Calculated properties

hexagonal Hg₃Sr in P6₃/mmc, (10-11) slab, top layer 2 Hg, then Sr by r2SCAN -> surface energy 0.51 J/m²
hexagonal Sr₃CoC₃N₃ in P6₃/m, (10-10) slab, top layer N, then Sr by r2SCAN -> surface energy 0.61 J/m²